Calculated properties

optB88-vdW//rev-vdW-DF2 predicts that the surface reaction CCCHCHO_ads → CCCHCO_ads + H_ads on single-crystal Ir(100) (remark: not checked against measurements) has a reaction energy (each species adsorbed separately) of -0.22 eV.